With r2SCAN meta-GGA, we obtain for tetragonal Ca2MgAu (P4/mmm) (remark: metallic, and in good metals electrons carry most of the heat) a B/G of 2.01, a v_l of 3.53 km/s, a transverse speed of sound of 1.93 km/s, an average sound velocity of 2.15 km/s, a T_D of 213 K and a κ_ph,min of 0.46 W/(m K).